DFT results

Within PBEsol+DMFT, orthorhombic HfCoSi (Pnma) (+3.6% shear strain between [001] and [100]) is found to have a maximum PM-phase persistent d-shell moment of 0.167 μB, a largest instantaneous d-shell magnetic moment of 1.404 μB and a quasiparticle mass enhancement factor m*/mb of 1.208.

monoclinic C3H8ClNO4 (P21/c) (at 3 GPa) was studied in rVV10, where its calculated energy band gap equals 5.81 eV.

Within DFT-r2SCAN, monoclinic CaSeO3 (P21/c) (+0.75% biaxial strain in the (010) plane) (remark: doubtful) is found to have a direction-averaged hole mass mh (harmonic mean) of 3.642 m_e.

monoclinic ScSb3Se4Te2 (Cm) (-1% uniaxial strain along [010]) was studied in HSE06+D3, where its calculated smallest direct gap equals 1.206 eV.

Within AM05, Cs2AuRhCl6 (Fm-3m) (remark: doubtful: it includes the strain energy of another functional's geometry) is found to have a ΔHf of -1.00 eV per atom.

Within DFT-HSE06, MgZrZn (P4/nmm) (remark: doubtful) is found to have an arithmetic mean of the Voigt and Reuss shear moduli of 39.67 GPa, a ν (Hill average) of 0.246, a polycrystalline longitudinal sound velocity of 4.829 km/s, a transverse wave speed cT in a polycrystalline solid of 2.803 km/s and a Debye temperature ΘD from the average sound velocity of 342.1 K.

Within r²SCAN+D3(BJ)-ATM, Y3ScO6 (R3) (-0.8% uniaxial strain along [0001]) (remark: doubtful) is found to have a direction-averaged hole mass mh (harmonic mean) of 2.550 m_e.

monoclinic Co2PdNi6 (C2/m) was studied in MACE-MPA-0 (machine-learned potential), where its mean atomic volume equals 11.5 Å³ per atom.

Within PET-OMat-S (machine-learned potential), trigonal IrCu3Al6 (P3m1) is found to have a mean atomic volume of 15.2 Å³ per atom.

tetragonal CO2 (P42/mnm) (started as P41212) was studied in r²SCAN+D3(BJ), where its total energy with respect to the Pa-3 structure equals 8.81 meV per atom.

Within DFT-r2SCAN, triclinic SrAs2Se3S (P1) (P1 order with 36% unlike pairs) is found to have a lattice parameter along the a axis of 5.941 angstrom, a unit-cell edge length b of 6.049 angstrom, a lattice parameter c of 6.211 angstrom, a crystal density of 4.109 g/cc and an average nearest-neighbor distance ⟨dNN⟩ of 2.424 angstrom.

Cr8Ta (I4/mmm) was studied in DFT-r2SCAN, where its calculated energy band gap equals 0.00 eV.

Within OFR2, monoclinic PbGe4O9 (C2) (+3.6% uniaxial strain along [100]) (remark: doubtful) is found to have a me* of 1.48 m_e.

Within DFT-r2SCAN, Ca2In (Cmcm) (at 4.5 GPa) (remark: doubtful: the cell's symmetry or starting geometry may have kept it from a lower structure) is found to have a first-shell In bond distance (max.) of 3.624 angstrom and a volume change of -12.97 %.

Within MVS, RbAu2PSe4 (I222) (+2.25% biaxial strain in the (001) plane, other dimensions held) is found to have a me* of 0.93 m_e.

cubic Cd6HfO8 (Fm-3m) (at 2 GPa) was studied in mBEEF, where its calculated smallest direct gap equals 0.780 eV.

Within GFN1-xTB (tight binding), Ga4As3Bi (P-43m) is found to have a bulk modulus B0 of 48 GPa.

Within vdW-DF3-opt2, tetragonal Sc2PtCu2 (I4/mmm) is found to have a mean atomic volume of 15.8 Å³ per atom.

Within HSE06+D3, rhombohedral Sb2Te3 (R-3m) (+2.4% shear strain between [11-20] and [1-100]) is found to have an average nearest-neighbor distance ⟨dNN⟩ of 3.003 angstrom, a minimum first-shell coordination distance d_min of Te of 2.969 angstrom and a first-shell Te bond distance (max.) of 3.152 angstrom.

Sn5S2Te3 (R-3m) was studied in PET-OMAD-S (machine-learned potential), where its arithmetic mean of the Voigt and Reuss shear moduli equals 21.36 GPa, its modulus of elasticity (Hill average) equals 56.05 GPa, its stiffness matrix element C11 equals 80.05 GPa, its stiffness matrix element C12 equals 28.79 GPa, its stiffness matrix element C13 equals 43.46 GPa and its stiffness matrix element C33 equals 56.95 GPa.

trigonal PbGeSi (P-3m1) was studied in SevenNet-l3i5 (machine-learned potential), where its mean atomic volume equals 26.9 Å³ per atom.

trigonal Hg4Zn2Se5Te (P3m1) was studied in DFT-r2SCAN, where its ΔHf equals -0.37 eV per atom.

orthorhombic LaCoIr (Imma) (at 10 GPa) was studied in DFT-PBEsol, where its mean atomic volume equals 16.1 Å³ per atom.

Within DD-PBE0, triclinic K4AuI2Cl (P-1) is found to have a calculated energy band gap of 4.63 eV.